Simulation summary

Calculations on a (100)-oriented surface of Zn3O2S (Imm2, #44) (5.2 Å slab) with GGA-PBE yield a ⟨dNN⟩ of 1.987 Å, a film thickness (nucleus to nucleus) of 4.148 Å and a smallest interatomic separation of 1.882 Å.

With GGA-PBEsol, we obtain for a (11-20)-oriented surface of WC-type vanadium nitride (5.4 Å slab) a ⟨dNN⟩ of 1.944 Å, a film thickness (nucleus to nucleus) of 3.858 Å and a smallest interatomic separation of 1.888 Å.

Calculations on a 2D sheet of Janus PtSSe (P3m1, #156) (2-layer) with PBE+D3(BJ) yield a ⟨dNN⟩ of 2.445 Å, a thickness between the outermost atoms of 7.410 Å and a mean layer spacing of 4.864 Å.

With GGA-PBE, we obtain for a (10-10) film of ZrN (about 8 Å thick, with Ta for the outermost Zr) a ⟨dNN⟩ of 2.205 Å, a thickness between the outermost atoms of 6.659 Å and a distance from a substituent to the closest unsubstituted atom of the slab of 2.136 Å.

Calculations on a (111)-oriented surface of cubic cadmium fluoride (19.0 Å slab) with GGA-PBE yield a ⟨dNN⟩ of 2.379 Å, a film thickness (nucleus to nucleus) of 17.52 Å and a smallest interatomic separation of 2.378 Å.

Calculations on a (10-10)-oriented surface of Hf3CN2 (P6_322, #182) (4.7 Å slab) with GGA-PBEsol yield a ⟨dNN⟩ of 2.111 Å, a film thickness (nucleus to nucleus) of 3.076 Å and a smallest interatomic separation of 2.050 Å.

Calculations on a (010)-oriented surface of In2Al2PAs3 (Cm, #8) (4.1 Å slab) with LDA yield a ⟨dNN⟩ of 2.396 Å, a film thickness (nucleus to nucleus) of 2.796 Å and a smallest interatomic separation of 2.283 Å.

With GGA-PBE, we obtain for a (100)-oriented surface of platinum nickel germanide PtNiGe (I-4m2, #119) (7.7 Å slab) a ⟨dNN⟩ of 2.418 Å, a film thickness (nucleus to nucleus) of 6.133 Å and a smallest interatomic separation of 2.337 Å.

With GGA-PBEsol, we obtain for a (110)-oriented surface of TiRuNiAl intermetallic (P4mm, #99) (6.4 Å slab) a ⟨dNN⟩ of 2.491 Å, a film thickness (nucleus to nucleus) of 4.401 Å and a smallest interatomic separation of 2.391 Å.

With GGA-PBE, we obtain for a (100)-oriented surface of TiCuAl2 intermetallic (Imm2, #44) (8.2 Å slab) a ⟨dNN⟩ of 2.570 Å, a film thickness (nucleus to nucleus) of 7.164 Å and a smallest interatomic separation of 2.525 Å.

Calculations on a (100)-oriented surface of CoAsP (P2_1, #4) (10.4 Å slab) with GGA-PBE yield a ⟨dNN⟩ of 2.251 Å, a film thickness (nucleus to nucleus) of 8.772 Å and a smallest interatomic separation of 2.174 Å.

Calculations on a 2D sheet of α-tin monoxide (P4/nmm, #129) (3-layer) with PBE+D3(BJ) yield a ⟨dNN⟩ of 2.247 Å, a thickness between the outermost atoms of 11.91 Å and a mean layer spacing of 4.783 Å.

With PBE+D3(BJ), we obtain for a sheet of MoTe2 (P21/m) (3 layers) a ⟨dNN⟩ of 2.731 Å, a thickness between the outermost atoms of 17.44 Å and a mean layer spacing of 6.662 Å.

With r²SCAN, we obtain for a (11-20)-oriented surface of beryllium cadmium mercury selenide BeCdHgSe3 (P3m1, #156) (4.1 Å slab) a ⟨dNN⟩ of 2.372 Å, a film thickness (nucleus to nucleus) of 2.817 Å and a smallest interatomic separation of 2.147 Å.

Calculations on the (001) surface of β-FeB (Pnma) (5.9 Å film) with GGA-PBEsol yield a ⟨dNN⟩ of 1.894 Å, a film thickness (nucleus to nucleus) of 4.897 Å and a smallest interatomic separation of 1.678 Å.

With GGA-PBE, we obtain for a (11-20)-oriented surface of AgIn intermetallic (P-6m2, #187) (9.7 Å slab) a ⟨dNN⟩ of 2.878 Å, a film thickness (nucleus to nucleus) of 8.534 Å and a smallest interatomic separation of 2.840 Å.

With GGA-PBEsol, we obtain for a (110)-oriented surface of rock salt tin selenide (19.2 Å slab) a ⟨dNN⟩ of 2.865 Å, a film thickness (nucleus to nucleus) of 16.61 Å and a smallest interatomic separation of 2.804 Å.

With PBE+D3(BJ), we obtain for a 2D sheet of hafnium ditelluride (P-3m1, #164) (2-layer) a ⟨dNN⟩ of 2.873 Å, a thickness between the outermost atoms of 10.21 Å and a mean layer spacing of 6.610 Å.

With GGA-PBEsol, we obtain for the (100) surface of orthorhombic ZnGeN2 (Pna21) (13.6 Å film) a ⟨dNN⟩ of 1.870 Å, a film thickness (nucleus to nucleus) of 12.11 Å and a smallest interatomic separation of 1.772 Å.

Calculations on a (11-20)-oriented surface of V2STe2 (P-6m2, #187) (5.6 Å slab) with GGA-PBEsol yield a ⟨dNN⟩ of 2.376 Å, a film thickness (nucleus to nucleus) of 4.267 Å and a smallest interatomic separation of 2.126 Å.

With GGA-PBEsol, we obtain for a (100) film of PtSi (about 11 Å thick, with Ge for the outermost Si) a ⟨dNN⟩ of 2.429 Å, a thickness between the outermost atoms of 10.56 Å and a distance from a substituent to the closest unsubstituted atom of the slab of 2.523 Å.

With GGA-PBE, we obtain for a (010)-oriented surface of HZO (P2_1/m, #11) (3.6 Å slab) a ⟨dNN⟩ of 1.994 Å, a film thickness (nucleus to nucleus) of 1.925 Å and a smallest interatomic separation of 1.992 Å.

With GGA-PBE, we obtain for a (001)-oriented surface of face-centered cubic technetium (15.5 Å slab) a ⟨dNN⟩ of 2.680 Å, a film thickness (nucleus to nucleus) of 13.32 Å and a smallest interatomic separation of 2.628 Å.

With GGA-PBEsol, we obtain for a (110)-oriented surface of rock salt zinc oxide (7.6 Å slab) a ⟨dNN⟩ of 2.061 Å, a film thickness (nucleus to nucleus) of 5.922 Å and a smallest interatomic separation of 2.040 Å.